Computed values

Within r2SCAN+rVV10, an antipolar o-Hf₀.₅Zr₀.₅O₂ (001) film (Pbca, freestanding, 6 cation layers thick) (indexed on a 10.0 × 5.2 × 5.1 Å cell, Hf and Zr in alternate planes, at +3% biaxial strain, bare) (remark: not checked against measurements; it may have no barrier to the lower form; only metastable; the k-mesh can miss a band edge) is found to have a depth of the bulk conduction band minimum below the higher of the two surface vacuum levels of 4.06 eV and an electron affinity χ of the lower-E_vac face, referenced to the bulk conduction band minimum of 3.90 eV. Within one-shot HSE06 on r2SCAN+rVV10 orbitals and geometries, a slab model of the monoclinic HfO₂ (110) surface (P21/c, free-standing, 8 cation layers) (with 3 HCl taken up on each face per 38 Å² cell) (remark: not checked against measurements; sensitive to the arrangement of H; the k-mesh can miss a band edge) is found to have a mean electron affinity χ of the two faces, referenced to the bulk conduction band minimum of 3.79 eV.